- C10H6S2 (P-1, triclinic), under an applied pressure of 4 GPa: r2SCAN+D3(BJ) lowest zone-centre optic mode frequency (negative when imaginary) 59.18 cm^-1